Computed values

1. V_O + N near the interface of a-Al2O3 on a-InGaZn4O7, 2.2 angstroms inside the InGaZn4O7 (amorphous) from interface 1: HSE06 (remark: one site in one model; a metastable level; the glass itself may hold the carrier; this method missed its lab check) E_t − E_v (+1/0), a-InGaZn4O7 0.68 eV
2. N_O defect near the interface between amorphous HfO2 and the amorphous InGaZn4O7 beneath it, 0.5 angstroms inside the InGaZn4O7 (amorphous) from interface 1: TASK (remark: one site in one model; the glass itself may hold the carrier; its depth differs with its charge; the same calculation in HSE06 missed its lab check) E_t − E_v (+2/+1), a-InGaZn4O7 0.48 eV